First-principles data

A neutral Ni vacancy in Sc2NiGa (P4/mmm) (32-atom cell, from the pure elements) was studied in GGA-PBEsol, where its defect formation enthalpy ΔHf equals 1.37 eV.

A neutral arsenic antisite on the indium site (AsIn) (next to 2 As and 2 Sb) in Al5In2AsSb6 (No. 44) (relative to the pure elements, supercell of 28 atoms) was studied in DFT-LDA (remark: doubtful: it includes the strain energy of another functional's geometry), where its defect formation enthalpy ΔHf equals 1.44 eV.

A neutral As interstitial in Hf3ZrSb2As2 (P3m1) (32-atom cell, from the pure elements) was studied in vdW-DF3-opt2 (remark: doubtful: it includes the strain energy of another functional's geometry), where its defect formation enthalpy ΔHf equals 2.78 eV.

Within rVV10, a neutral oxygen monovacancy (VO) in CaH2O2 (No. 164) (relative to the pure elements, supercell of 45 atoms) is found to have a defect formation enthalpy ΔHf of 4.25 eV.

A neutral La vacancy in MgLaSb2 (P4/nmm) (64-atom cell, from the pure elements) was studied in MACE-MPA-0 (machine-learned potential), where its defect formation enthalpy ΔHf equals 2.65 eV.

A neutral nickel antisite on the yttrium site (NiY) in ZnCuNiY (No. 160) (relative to the pure elements, supercell of 32 atoms) was studied in GGA-PBEsol, where its defect formation enthalpy ΔHf equals 3.03 eV.

Within SevenNet-l3i5 (machine-learned potential), a neutral aluminum antisite on the iridium site (AlIr) in Al2Cu2NiIrTi2 (No. 115) (relative to the pure elements, supercell of 32 atoms) is found to have a defect formation enthalpy ΔHf of 2.23 eV.

A neutral Pb vacancy (next to 3 S and 3 Te) in Pb8S3SeTe4 (R-3m) (32-atom cell, from the pure elements) was studied in SG4 (remark: doubtful: it includes the strain energy of another functional's geometry), where its defect formation enthalpy ΔHf equals 2.30 eV.

Neutral interstitial niobium (Nb_i) in In2AgNb (No. 123) (relative to the pure elements, supercell of 32 atoms) was studied in MS-B86bl (remark: doubtful: it includes the strain energy of another functional's geometry), where its defect formation enthalpy ΔHf equals 4.50 eV.

A neutral antimony antisite on the arsenic site (SbAs) (site 2 of 3) in In6P2As3Sb (No. 1) (relative to the pure elements, supercell of 24 atoms) was studied in DFT-LDA (remark: doubtful: it includes the strain energy of another functional's geometry), where its defect formation enthalpy ΔHf equals 0.28 eV.

Within GGA-PBEsol, a neutral carbon monovacancy (VC) (site 1 of 6) in WNb3Si2C6 (No. 156) (relative to the pure elements, supercell of 36 atoms) is found to have a defect formation enthalpy ΔHf of 1.38 eV.

A neutral copper monovacancy (VCu) (site 2 of 4) in In3Cu8Ag (No. 8) (relative to the pure elements, supercell of 36 atoms) was studied in PET-OMat-S (machine-learned potential), where its defect formation enthalpy ΔHf equals 0.88 eV.